DFT-r2SCAN predicts that LiBaN (space group P4_2/mmc) has a net magnetic moment of 0.00 μB per atom.
Experimentally, InSb (zincblende, F-43m) has a formation enthalpy of -30.5 kJ/mol (300 K). DFT-PBEsol gives InSb (space group Pa-3) a formation energy of -0.02 eV per atom.